[PET-OMat-S (machine-learned potential)] Ti5Cu3Co2 in P3m1, no. 156: C44 = 26.79 GPa, polycrystalline Poisson's ratio ν (Hill average) = 0.416, v_L (polycrystal) = 4.573 km/s, v_t (polycrystal) = 1.734 km/s, Θ_D (elastic) = 241.2 K
[r²SCAN] Pb6Zn4Se2TeS7 in Pm: calculated minimum vertical band gap = 1.121 eV
[r²SCAN] Cr6AlP in Pm-3, no. 200: mean density of states in a window of roughly ±0.2 eV centred on E_F = 0.625 states/eV per atom, arithmetic mean of the Voigt and Reuss shear moduli = 156.2 GPa, Hill Young's modulus E_H = 388.1 GPa, C11 = 491.1 GPa, C12 = 130.7 GPa, C44 = 142.0 GPa
[GGA-PBEsol] Zn7HgSe7Te in P3m1, no. 156, +1% uniaxial strain parallel to [0001] (remark: doubtful: the gap is so narrow that the bands may be crossed or inverted): calculated minimum vertical band gap = 0.082 eV
[PET-OMAD-S (machine-learned potential)] NbRu5Al4 in P4/mmm, no. 123: arithmetic mean of the Voigt and Reuss shear moduli = 107.6 GPa, Hill Young's modulus E_H = 275.7 GPa, C11 = 342.2 GPa, C12 = 148.7 GPa, C13 = 140.6 GPa, C33 = 344.2 GPa
[GGA-PBEsol] B3NP2 in P3m1, no. 156 (remark: doubtful): static dielectric constant ε_0 = 10.3
[SevenNet-0 (machine-learned potential)] Sr2Ti2Sb2OF2 in I4/mmm, no. 139, +1% biaxial strain parallel to (001): strain energy per atom = 2.001 meV/atom, mean in-plane normal stress in the tension-positive convention = 1.604 GPa
[PET-MAD-S 1.6 (machine-learned potential)] TaNb2W5 in Cmcm: v_t (polycrystal) = 2.278 km/s, Θ_D (elastic) = 296.8 K